Computed values

mTASK run on Pb6S2SeTe3 (space group C2), neutral Te interstitial, 36-atom cell finished: calculated widest gap near the Fermi level = 1.398 eV, calculated gap between filled and empty levels = 1.398 eV
r2SCAN meta-GGA run on Cl3 K1 Mn1 (space group P-1, triclinic), neutral Mn vacancy (V_{Mn}), 30-atom cell finished: mean outward shift of the defect site's first shell of neighbours = 0.321 Å, largest shift of a host atom = 2.481 Å
vdW-DF3-opt1 run on Al3 N7 Sc4 (space group Cm, monoclinic), neutral N vacancy (V_{N}) (site 3 of 7), 42-atom cell finished: calculated widest gap near the Fermi level = 0.543 eV, calculated gap between filled and empty levels = 0.000 eV
TPSS run on Ca1 Cu1 Sb1 (space group P6_3/mmc, hexagonal), neutral Sb vacancy (V_{Sb}), 24-atom cell, from the pure elements (remark: doubtful: it includes the strain energy of another functional's geometry) finished: formation energy = 3.4 eV
HSEsol run on At1 Ca1 F1 (space group P4/nmm, tetragonal), 2D sheet, 3 layers finished: calculated smallest direct gap = 4.112 eV
r2SCAN meta-GGA run on S1 Sc1 (space group P6_3/mmc, hexagonal), (11-20) surface plane, 9.0 Å film finished: mean distance to the nearest neighbour = 2.494 Å, distance between the film's outermost nuclei = 7.533 Å, shortest distance between two atoms = 2.427 Å
r2SCAN+SOC run on HfTi4Al2C3 (space group R-3m), neutral Al vacancy, 40-atom cell finished: density of states within about 0.4 eV of the Fermi level = 0.383 states/eV per atom
PBEsol+U run on BaLuCuS3 (space group Cmcm) finished: calculated band gap = 1.2 eV
HSE03 run on Ge1 In5 (space group Cmmm, orthorhombic) finished: density of states within about 0.2 eV of the Fermi level = 0.400 states/eV per atom
r2SCAN meta-GGA run on PbRuTeO6 (space group P312), (11-20) surface, 5.3 Å film finished: largest spin moment on one atom = 0.000 μB
r2SCAN meta-GGA run on alpha-Li2O, O-site As (As_{O}), 1 in 16 finished: substitution energy = 8.1 eV
optB88-vdW run on NaTaOCl4 (space group C2/m), sheet, 1 layer finished: formation energy = -2.1 eV per atom